Computed values

Randomly placed Br atoms on Ru sites in elemental ruthenium (P6$_{3}$/mmc) (6.2 defects per 100 lattice sites) was studied in PBEsol, where its typical nearest-neighbour Br–Br separation equals 3.49 Å, its typical distance d(Br–Ru) to the closest Ru atom equals 2.51 Å and its typical nearest-neighbour Ru–Ru separation equals 2.59 Å.